First-principles data

Formula; Space group; System; experimental value; Method; Remark; Result
LuSbO4; Cmmm; -; -; PET-OMAD-S (machine-learned potential); -; volume per atom 13 A^3/atom
Ni-Au-Bi compound NiAuBi3; P2_1/m; -; -; PET-OMat-S (machine-learned potential); -; formation energy per atom 0.0 eV per atom
strontium yttrium silver selenide (Sr2YAgSe4); P2/m; -; -; PBEsol; -; volume per atom 26 A^3/atom
niobium carbide (NbC); P-6m2; -; NbC (phase not stated): band gap = 0 eV (a metal, no gap); GW (G₀W₀@PBEsol); -; theoretical bandgap 0.0 eV
Cr-Ag compound CrAg8; I4/mmm; -; -; LDA; doubtful: it includes the strain energy of another functional's geometry; formation energy per atom 0.2 eV per atom
Cd3MgSeTe3; Pmm2; +1% axial strain in the [010] direction; -; r²SCAN; -; "distance from Cd to its farthest first-shell neighbor 2.834 Å; strain averaged over the two transverse directions -0.362 %"
W-Mo-Ru-Ag compound WMoRu3Ag3; Amm2; keeping the WMoRu3Ir3 lattice; -; LDA; -; average DOS within approximately ±0.2 eV of the Fermi level 0.634 states/eV per atom
ilmenite-type TiZnO3; R-3; -; band gap = 3.1 eV; r²SCAN; -; theoretical bandgap 3.5 eV